Calculated properties

At the DFT-HSE06 level, a neutral platinum monovacancy (V_{Pt}) (5-fold site) in Ga4 Pt3 Sn1 Sr2 (P-4m2, #115) (30-atom cell, chemical potentials of the pure elements) (remark: doubtful: it includes the strain energy of another functional's geometry) shows a formation enthalpy of 2.39 eV.

According to DFT-PBEsol, HfTi2Fe3IrRh2Ga3 (Cm) has a V/N of 13.3 Å3/atom.

According to r2SCAN+D3(BJ), a tin substitutional on sulfur (Sn_{S}) in Ge1 S2 (P4_2/nmc, #137) (1 in every 16 substituted) has an energy of substitution of 1.40 eV.

At the DFT-r2SCAN level, a calcium substitutional on titanium (Ca_{Ti}) in rutile TiO2 (1 in every 16 substituted) shows a length of lattice vector a of 4.630 Å, a unit-cell edge length c of 2.990 Å, an average distance from the dopant site to its 6 nearest neighbors of 2.218 Å and a ΔV_atom/V_atom of 2.699 %.

According to optB88-vdW, a sheet of NbSeSI2 (P-1) (2 layers) has an EA of 3.95 eV.

At the DFT-HSE06 level, Mg2 Ni1 Rh1 Sb2 (010) (Ibam, #72) (t_film = 6.2 Å) shows a work function φ of 4.19 eV.

At the DFT-PBEsol level, P1 Se3 Sn4 (100) (I4/mmm, #139) (t_film = 14.5 Å) shows a density of states within about 0.2 eV of the Fermi energy of 0.458 states/eV per atom.

At the MACE-MPA-0 (machine-learned potential) level, LaCe3In2Ge4 (Amm2) shows a V/N of 25.1 Å3/atom.